First-principles data

the aqueous cleavage of the Zn-O bond of Zn(OH)(H2O)2-OZn(OH)(H2O)2 (a cluster model of an oxide of In, Ga, Zn or Sn, such as IGZO or ITO) by H2SO4, 3 further explicit waters, etchant at 1 mol/L, its parts already together, an alternative to the lowest path found, a path on which the metal first binds the new group by PBE0-D3(BJ)/SMD//B3LYP-D4 (remark: this method missed its lab check; the metal has fewer neighbors than in many solids, so may react far more easily than its film; the metal may hold too few waters; ωB97M-V's barriers on metals are below measured ones; forms with a further bridge, which can be much lower, were left out) → Gibbs free energy barrier at 25 °C (largest rise from the reactants or any preceding minimum) 43.5 kJ mol⁻¹
SiCl₂ surface species on tetragonal MoSi₂(110) with Mo and Si in the outermost layer by detailed balance with unit sticking on rev-vdW-DF2 (remark: this method missed its lab check on binding energies) → base-10 logarithm of the desorption rate constant in s⁻¹ at 200 °C -7.7, base-10 logarithm of the desorption rate constant in s⁻¹ at 300 °C -3.5, base-10 logarithm of the desorption rate constant in s⁻¹ at 400 °C -0.6
clean (110) facet of W, Mo(CO)6 adsorbed on a full inhibitor layer of hexafluoroacetylacetone (enol) (bound by Hhfac → C5HO2F6* + ½ H2; 2.0 per nm²), surface cell area 1.48 nm², p = 10 Pa by transition-state theory on rev-vdW-DF2//r²SCAN+rVV10 (remark: not checked against measurements; with estimated vibrations) → log10 of the equilibrium fractional coverage by the intact molecule at 250 °C, ignoring reactions -10.3
the fcc Rh(111) / Al-terminated θ-CuAl2(110) junction, listed from the bottom up, matched at 3:1 surface cells, strained by up to 2.6%, close-packed rows parallel by LDA + Landauer transport (remark: the same calculation in r2SCAN missed its lab check on sharp joins of pure metals; an idealized interface; its magnetic state is unsure) → spin-up specific resistance 3.13 fΩ m², specific resistance of the spin-down channel 3.13 fΩ m²
bcc niobium metal, substitutional gold dopant by r²SCAN (remark: the same calculation in PBEsol missed its lab check) → V_rel -2.0 Å³, dE_f/dε for biaxial strain in the (110) plane, tension positive 10 meV/%, slope of defect formation energy vs. axial tensile strain, uniaxial stress in the [100] direction 7 meV/%
V_O in amorphous In-Ga-Zn-O (In:Ga:Zn = 2:1:1 at. ratio), simulation cell of 171 atoms, sample ID 8 by DD-PBE0 (remark: a learned potential made the glass; not checked against measurements) → energy of the conduction band minimum relative to the (+2/0) transition level, between each charge state's most favourable site 0.03 eV
wurtzite gallium(III) nitride, selenium on the nitrogen site, lowest-energy configuration for each charge state by HSE (remark: not checked against measurements) → relaxation volume in charge state +1 with the Fermi level at the valence band maximum 16.5 Å³, relaxation volume of the defect with charge +1, electron chemical potential at the CBM 22.6 Å³, formation energy shift per percent of tensile biaxial (001) strain, q = +1, at EF = EV -329 meV/%, ∂E_form/∂ε for [100] uniaxial loading with free lateral relaxation, tensile strain positive, charge +1, Fermi energy at the VBM -112 meV/%
diamond cubic silicon [Fd-3m, cubic], interstitial fluorine atom next to a substitutional gold dopant, charge 0, spin 1, about Cs symmetry, nucleus: Si with 4 Si at 2.34 to 2.36 Å, 3.74 Å from the atom with the most spin by HSE (remark: the ground state is unsure; the isotropic part lacks core polarization) → ²⁹Si A-tensor principal component of least magnitude -15.4 MHz, ²⁹Si hyperfine parameter A2 (principal values ordered by magnitude) -15.9 MHz, ²⁹Si HF tensor principal value Aii (largest in magnitude) -23.7 MHz
NH₃ adsorbed on the Ir(111) surface with 1.9 preadsorbed EtCp ligands per nm², slab area 1.61 × 10⁻¹⁴ cm² per cell by optB88-vdW//rev-vdW-DF2 (remark: the same calculation in rev-vdW-DF2 missed its lab check on clean surfaces; the clean surface's cell may differ in width) → change in adsorption energy relative to the clean surface (positive = weaker binding) 0.33 eV
the gas-phase reaction CH2CHCCH → CHCHCCH + H by PBE0-D3(BJ) (remark: not checked against measurements) → 298 K enthalpy of reaction 458.7 kJ mol⁻¹, reaction entropy at 298 K and 1 bar 120 J/(mol K)
a-InGaZnO (In:Ga:Zn = 4:2:3), O atom (bonded to 3 In and 1 Ga; 3.55 Å from the defect) at interstitial H (charge -1; as H on metal; nearest metals In at 1.7 Å, In at 2.1 Å, Zn at 2.9 Å, Ga at 3.0 Å and In at 3.1 Å) by HSE06 on r²SCAN geometries (remark: such values missed their lab check; a learned potential made the glass; usually not the lowest form at this charge) → NQCC C_Q for ¹⁷O 1.54 MHz
gas-phase dissociative ionization e⁻ + GeH2(OMe2) → GeH2⁺ (as loosely held pieces) + Me2O + 2 e⁻ by B2GP-PLYP-D3(BJ)//ωB97X-D3(BJ) (remark: not checked against measurements) → 0 K thermochemical threshold energy 9.48 eV
alpha-quartz SiO2 [P3221], interstitial O, net spin 0 μB at charge 0 and 1 μB at charge -1 by HISS (remark: a lower electronic state was found; from an extrapolated curve; such values missed their lab check) → energy released on relaxing charge state -1 from the equilibrium geometry of charge state 0 to its own 6.69 eV
single Mg atom on freestanding monolayer h-BN with one B vacancy by rev-vdW-DF2 on r²SCAN+rVV10 geometries (remark: not checked against measurements; leaving the opening costs more) → barrier to cross the sheet from its landing position 1.27 eV
antipolar Pbca ZrO₂ co-doped with 3.12% Y and 3.12% Ga on the cation sublattice and charge-compensated by 1.56% vacancies on the O sublattice, no applied stress, one SQS realization with cell contents Zr₃₀YGaO₆₃ by r²SCAN+rVV10 → ECN of Y 6.9, average bond distance of Y to its bonded neighbors 2.276 Å, ECN of Zr 6.7, average bond distance of Zr to its bonded neighbors 2.146 Å, ECN of Ga 4.9, average bond distance of Ga to its bonded neighbors 1.967 Å
a-TiO₂ with an OH site density of 4.1 sites/nm², reaction O-H* + Ru(EtCp)2 → O-Ru(EtCp)* + EtCpH (Ru(EtCp)2 = bis(ethylcyclopentadienyl)ruthenium), 1.46 nm² of surface per supercell by r²SCAN+rVV10 (remark: not checked against measurements; one patch of a glass that a learned potential made) → reaction energy to the adsorbed products, relative to the separated reactants -0.29 eV, energy of the separated products relative to the separated reactants 1.11 eV, gaseous product desorption energy 1.40 eV